Computed values

clean W(110), surface W atom (bonded to 10 W, and to C of the adsorbate; level with the adsorbate-free surface's top heavy atom) beside the adsorbed product of the step GaMe3 → GaMe2* + Me*, coverage 0.88 per nm² | RPBE ΔSCF on r2SCAN+rVV10 geometries (remark: its lab check passed, but had no case like this; the product may have lower forms) | W 4f7/2 binding energy (referenced to the Fermi level, calibrated to one measured line) 31.19 eV | W 4f7/2 relative binding energy (substrate line set to zero) -0.20 eV